CoGa₂Al₆(001) surface [#71], 12.5 Å thick by PBEsol → work function 4.49 eV
Hf₄Fe(100) surface [#87], 3.8 Å thick by r2SCAN → work function 3.82 eV
PdAg₂F₅(100) surface [#15], 10.0 Å thick by r2SCAN (remark: doubtful) → work function 5.66 eV
V₅CoPt₄(110) surface [#123], 7.5 Å thick by HSE06 → work function 4.72 eV
W₅Mo(110) surface [#123], 8.9 Å thick by r²SCAN+SOC → work function 4.91 eV
Mg₆Ir₂Rh(101̄0) surface [#164], 7.8 Å thick by PBEsol → work function 3.82 eV
TaW(100) surface [#2], 10.5 Å thick by r²SCAN+rVV10 → work function 4.03 eV
MoPd₂Au₂(101̄0) surface [#164], 4.8 Å thick by BLYP → work function 4.57 eV